Calculations on L12 Fe$_{3}$Ni [Pm$\bar{3}$m] with DFT-PBEsol (remark: doubtful) yield an energy of mixing from Fe and Ni in the Fm-3m structure of 7.627 meV/atom.